DFT-r2SCAN run on Li2MgO4Pb (space group I-4m2) finished: ΔHf = -1.92 eV per atom
r²SCAN+U run on AlMn2NbO6 (space group R3) finished: ΔHf = -2.72 eV per atom
DFT-r2SCAN run on LuFeSi (space group Pnma) finished: ΔHf = -0.55 eV per atom
DFT-r2SCAN run on CaYIr4B4 (space group F222) finished: ΔHf = -0.81 eV per atom
DFT-r2SCAN run on AsCeCo2N (space group Cmcm) finished: ΔHf = -0.80 eV per atom
r²SCAN+U run on tavorite-type basic iron sulfate finished: ΔHf = -1.54 eV per atom
DFT-r2SCAN run on CaPt (space group P63/mmc) finished: ΔHf = -0.65 eV per atom
r²SCAN+U run on CdCl3FeO (space group Cmcm) finished: ΔHf = -1.20 eV per atom
DFT-r2SCAN run on Ac2BaO8Si2 (space group R-3) finished: ΔHf = -3.45 eV per atom
r²SCAN+rVV10 run on PtGeBr6 (space group R-3) finished: ΔHf = -0.39 eV per atom
DFT-PBE run on LiSbO3 (lithium antimonate) (space group Fddd) finished: ΔHf = -1.58 eV per atom
r²SCAN+U run on Fe8O16Si3 (space group Cm) finished: ΔHf = -2.08 eV per atom
DFT-PBE run on NiCl2 (nickel(II) chloride) (space group I212121) finished: ΔHf = -0.55 eV per atom; vs expt.: NiCl2 (CdCl2 type, R-3m): formation enthalpy = -305.5 kJ/mol
DFT-PBE run on IrNb2Ru (space group I4/mmm) finished: ΔHf = -0.34 eV per atom
DFT-r2SCAN run on Ca2Ge2Ni3Si2 (space group Cmcm), spin-unpolarized finished: ΔHf = -0.60 eV per atom
DFT-r2SCAN run on KOs2B2 (space group I4/mmm) finished: ΔHf = 0.00 eV per atom